| Compound | Symmetry | Case | Functional | Remark | Density of states within about 0.2 eV of the Fermi level [states/eV per atom] |
|---|---|---|---|---|---|
| tetragonal CaNiSb2 | P4/nmm | - | mBEEF | doubtful | 0.499 |
| Zr4AsN2S | P-6m2 | (11-20) surface, 6.8 Å film | LDA | - | 0.558 |
| Sc5Pd4Al | - | (101)-cut slab, ~10 Å thick ({510} of the parent cubic lattice), outermost Pd replaced by Au | PBEsol | - | 0.793 |
| BaPt2Ga2 | - | (100) film, about 9 Å thick, with Al for the outermost Ga | PBEsol | - | 0.474 |